Simulation summary

According to DFT-PBEsol, hafnium titanium sulfide (HfTi2S6) [C2/m] (remark: doubtful: it includes the strain energy of another functional's geometry) has a heat of formation of -1.43 eV per atom.

At the TM level, S1 Si1 Zn1 [P3m1] (remark: doubtful: it includes the strain energy of another functional's geometry) shows a heat of formation of 0.00 eV per atom.

According to WC, MnTiVO4 [Cm] (remark: doubtful: it includes the strain energy of another functional's geometry) has a heat of formation of -2.43 eV per atom.

According to DFT-HSE06, magnesium zinc cadmium oxide (Mg2ZnCdO4) [C2/m] (remark: doubtful: it includes the strain energy of another functional's geometry) has a heat of formation of -1.99 eV per atom.

At the DFT-r2SCAN level, the La-Rh-Ni-Sn compound La3Rh2NiSn3 [P-62m] shows a heat of formation of -0.85 eV per atom.

When NbO2 (I41/a) is measured, the formation enthalpy is -795 kJ/mol (298 K). At the DFT-PBEsol level, NbO2 [Pa-3] shows a heat of formation of -2.43 eV per atom.

According to DFT-PBEsol, beryllium cobalt silicide (BeCo2Si) [P4/mmm] has a heat of formation of -0.59 eV per atom.

According to vdW-DF-cx, zirconium titanium silicide (ZrTiSi) [Pnma] (remark: doubtful: it includes the strain energy of another functional's geometry) has a heat of formation of -0.80 eV per atom.

At the DFT-PBEsol level, As6 Cd1 Ge4 Sb2 Zn3 [P1] shows a heat of formation of -0.05 eV per atom.

According to RPA@PBEsol, the Ce-Pt-Al compound CePt2Al3 [P6/mmm] (remark: doubtful: it includes the strain energy of another functional's geometry) has a heat of formation of -1.02 eV per atom.

According to AM05, Ge7 Si4 Sn3 [R3m] (R3m ordering, 29% unlike pairs) has a heat of formation of 0.08 eV per atom.

At the r2SCAN+rVV10 level, Hf1 Pt1 S2 Se2 [Cm] shows a heat of formation of -1.01 eV per atom.

At the DFT-PBEsol level, Cd3 S1 Se6 Zn4 [Cm] shows a heat of formation of -0.62 eV per atom.

At the SOGGA level, C6 Ge2 Si3 Sn1 [P1] shows a heat of formation of 0.49 eV per atom.

At the BEEF-vdW level, the Zr-Cr-Pt compound ZrCrPt6 [P4/mmm] (remark: doubtful: it includes the strain energy of another functional's geometry) shows a heat of formation of -0.58 eV per atom.

At the MACE-MPA-0 (machine-learned potential) level, Bi1 O2 Te1 Y1 [P21/m] shows a heat of formation of -2.03 eV per atom.

At the mBEEF level, lead germanide (Pb3Ge5) [R3m] (remark: doubtful: it includes the strain energy of another functional's geometry) shows a heat of formation of 0.20 eV per atom.

According to MACE-MPA-0 (machine-learned potential), uranium nickel germanide (UNi2Ge2) [I4/mmm] has a heat of formation of -0.35 eV per atom.

At the DFT-PBEsol level, Bi2 Ge1 S4 [I-4m2] shows a heat of formation of -0.26 eV per atom.

According to SOGGA, the Co-Ni-Ag compound CoNiAg2 [P-6m2] has a heat of formation of 0.38 eV per atom.

According to DFT-r2SCAN, Mn5Si3-type Y5Si3 has a heat of formation of -0.81 eV per atom.

At the DFT-PBEsol level, Pb4BiSbBr2 [Imma] shows a heat of formation of -0.29 eV per atom.

At the RPA@r2SCAN level, Ta3GaC2 [P63/mmc] shows a heat of formation of -0.67 eV per atom.

According to DFT (LDA), sodium tantalum bromide (Na2TaBr6) [Fm-3m] (remark: doubtful: it includes the strain energy of another functional's geometry) has a heat of formation of -1.32 eV per atom.

According to DFT-HSE06, CdZrN2 [P3m1] has a heat of formation of -0.80 eV per atom.

At the revTPSS level, Y2ScAlN4 [Pmm2] (remark: doubtful: it includes the strain energy of another functional's geometry) shows a heat of formation of -1.55 eV per atom.

At the PET-OMat-S (machine-learned potential) level, the V-Re-Mn compound V6ReMn [Cmmm] shows a heat of formation of -0.20 eV per atom.

According to DFT-r2SCAN, V3CoNi2Si3 [P3m1] has a heat of formation of -0.08 eV per atom.

At the DFT-PBEsol level, Fe3Pt2PdNi2 [Pmmm] shows a heat of formation of -0.14 eV per atom.

At the DFT-r2SCAN level, HfNb6C2N5 [Imm2] shows a heat of formation of -1.11 eV per atom.

According to DFT-PBEsol, calcium platinum boride (CaPt3B) [P4mm] has a heat of formation of -0.70 eV per atom.

According to MS1, TiGe [P213] has a heat of formation of -0.51 eV per atom.